Simulation summary

PBEsol predicts that Al1 Ge1 Sc1(001) (space group I4/mmm) (13.7 Å film) has an E_surf of 1.0 J m-2.
HSE06 predicts that Mn2 Pt5 Zn1(100) (space group Pbam) (8.1 Å film) (remark: doubtful: it includes the strain energy of another functional's geometry) has an E_surf of 2.0 J m-2.
r²SCAN+D3(BJ) gives the (0001) surface of Pt2AuAg3 (space group P-3m1) (14.1 Å film) an E_surf of 1.5 J m-2.
r²SCAN+SOC gives Mo1 Ta2(11-20) (space group P-3m1) (9.1 Å film) (remark: doubtful: it includes the strain energy of another functional's geometry) an E_surf of 2.7 J m-2.
BLYP gives Co1 Ir1 Ni2 Sc4(11-20) (space group R-3m) (8.9 Å film) (remark: doubtful: it includes the strain energy of another functional's geometry) an E_surf of 1.2 J m-2.
PBEsol gives Cr2 Mn1 O8 Te1(010) (space group Cmmm) (9.6 Å film) (remark: not the ground state) an E_surf of 0.8 J m-2.
PBEsol predicts that Al1 Zn1 Zr2(010) (space group Amm2) (6.7 Å film) has an E_surf of 1.8 J m-2.
SOGGA predicts that Ag1 Ga1 Sc2(110) (space group P4/mmm) (9.3 Å film) (remark: doubtful: it includes the strain energy of another functional's geometry) has an E_surf of 1.4 J m-2.